* fluorine-terminated TiN(111) with fluorine on every site that the next nitrogen layer would occupy, MoO2Cl2 adsorbed, 0.93 nm² surface unit cell: r²SCAN+rVV10 (remark: includes a rearrangement of the surface) shortest distance from the molecule's O to the surface's Ti 1.97 Å, shortest distance from the molecule's Mo to the surface's F 2.10 Å, elongation of the molecule's most stretched Mo-O bond on adsorption 20 %, net Bader charge of the adsorbed molecule -0.64 e